{"formula": "adsorbate-free W (110) facet", "case": "surface W atom (bonded to 10 W, and to C and W of the adsorbate; 0.2 Å above the adsorbate-free surface's top heavy atom; one of 3 alike) beside reacted W(CO)6 (split into C5O5W (on W) and CO (on W)), adsorbate coverage of 0.88 per nm²", "xc": "r2SCAN on r2SCAN+rVV10 geometries", "remark": "other products may be lower", "initial-state Bader charge of W (no core hole) [e]": 0.41, "final-state partial charge on W from Bader analysis, including the charge of the core hole [e]": -0.18, "difference between the highest and lowest initial-state W 4f7/2 shifts of like atoms [eV]": 0.29}
{"formula": "polar orthorhombic (Pca21) ZrO₂ with Sc on 3.12% of the cation sites and Ta on 3.12% of the cation sites", "case": "fully relaxed, one Zr₃₀ScTaO₆₄ SQS, uniform shift-across (SA) switching path through Pbcm, O passing through the cation planes", "xc": "HSE06 on r2SCAN+rVV10 geometries", "remark": "not checked against measurements", "activation barrier for ferroelectric switching [meV per formula unit]": 163.8}
{"formula": "Rh", "sg": "Fm-3m", "case": "Li on Rh's site", "xc": "RPBE on r2SCAN geometries", "remark": "not checked against measurements", "Li defect formation energy (reference: elemental bulk Li) [eV]": -0.17}
{"formula": "the gas-phase dissociative ionization e⁻ + Ge(dmamp) → Ge + dmamp⁺ (rearranged) + 2 e⁻", "case": "dmamp: 1-dimethylamino-2-methyl-2-propoxo", "xc": "PBE0-D3(BJ)//ωB97X-D3(BJ)", "remark": "not checked against measurements; an atom's spin-orbit lowering may be too small", "thermodynamic threshold (T = 0 K) [eV]": 9.00}
{"formula": "oxygen vacancy near the a-Al₂O₃/β-Ga₂O₃(-201) interface", "case": "1.0 Å into the amorphous Al2O3 from interface 2, total charge +1, reaction: H in the O vacancy → the vacancy + H on a nearby anion", "xc": "r2SCAN + transition-state theory with a kT/h prefactor", "remark": "one path at one site in one model; not checked against measurements", "log10 kf (kf in s⁻¹, ZPE-corrected) at 125 °C": -24.9, "log10 kf (kf in s⁻¹, ZPE-corrected) at 400 °C": -9.2}
{"formula": "Sc_Ga–V_N pair at the 180° (21-30) DW in wurtzite-phase GaN", "case": "IDB* domain wall, kink-to-kink distance 2½ cells, step carried by the kinks already present, charge +1, two-site defect at (0.333, 0.667, 0) and (0.333, 0.667, -0.5) of the nonpolar parent unit cell, planar defect density of 1 per 87 Å² of wall", "xc": "HSE06 on r2SCAN+rVV10 geometries", "remark": "not checked against measurements; uncorrected for its images' field, which can attract the wall", "defect-to-DW binding energy (positive means attraction) [eV]": 0.424, "absolute difference in defect energy between the two domains [eV]": 0.012}
{"formula": "a free-standing (111) film of 8 cation layers cut from polar orthorhombic (Pca21) ZrO2", "case": "polar axis c, with 4 H2O taken up on each face per 46 Å² cell", "xc": "PBEsol on r2SCAN+rVV10 geometries", "remark": "not checked against measurements; some molecules are loosely bound and turn easily; sensitive to the arrangement of H", "E_vac at the face with positive polarisation charge referenced to E_vac at the face with negative polarisation charge [eV]": -3.93}
{"formula": "(101)-oriented α-cristobalite SiO₂ with a single-silanol surface concentration of 4.9 × 10¹⁴ cm⁻²", "case": "Al atom (in C6H19AlHfN3O2; bonded to 2 O, and to 2 O of the surface) of the adsorbed product of the step Al-O-H* + Hf(NMe2)4 → Al-O-Hf(NMe2)3* + HNMe2 (earlier: AlMe3 monomer binds at O-H and loses Me as CH4, then H2O replaces the grafted group's Me with OH, releasing CH4 (twice)), adsorbate coverage of 0.61 per nm²", "xc": "r2SCAN+rVV10", "remark": "the product may have lower forms", "minimum Al–O bond length [Å]": 1.71, "Al-O bond length (max) [Å]": 1.73, "closest Al–O contact distance to the surface [Å]": 1.72, "distance from Al to the farthest surface O atom bonded to it [Å]": 1.92, "z coordinate relative to the highest non-hydrogen atom of the slab without adsorbate [Å]": 0.8}